Simulation summary

[DFT-PBEsol] AuBS2 (P21): bulk modulus B0 = 66 GPa
[rVV10] Cu2Bi2O2SSe (P4mm): bulk modulus B0 = 77 GPa
[DFT-PBEsol] YSc2GaC (P4/mmm): bulk modulus B0 = 99 GPa
[PET-MAD-S 1.6 (machine-learned potential)] Ru2ZnAl3 (P4/mmm): bulk modulus B0 = 154 GPa
[PET-OMat-S (machine-learned potential)] SrLaZn2Si2 (P-3m1): bulk modulus B0 = 61 GPa
[EAM (force field)] Co2Pd3Pt5Cu6 (P1): bulk modulus B0 = 163 GPa
[DFT-PBEsol] Ag5In4 (P-1): bulk modulus B0 = 74 GPa
[PET-OMat-S (machine-learned potential)] In3Se2S2 (C2/m): bulk modulus B0 = 38 GPa